Simulation summary

| Formula | Symmetry | Case | Method | Remark | Result |
|---|---|---|---|---|---|
| Pd2Au7 | P-31m, trigonal | - | rMS-RPBEl | - | near-Fermi-level density of states (DOS, window half-width ≈ 0.4 eV) 0.391 states/eV per atom |
| NbAlF5 | C2/m | - | r²SCAN | doubtful: a label or description may not fit the structure that was computed | lattice parameter along the a axis 8.539 Å; unit-cell parameter c 3.402 Å |
| SbTeCl | P3m1 | - | LDA+SOC | - | direction-averaged hole mass mh (harmonic mean) 0.449 mₑ |
| (101)-oriented Fe2Si surface | P4/mmm, tetragonal | 10.5 Å slab | vdW-DF2 | doubtful: it includes the strain energy of another functional's geometry | specific surface energy 1.85 J/m² |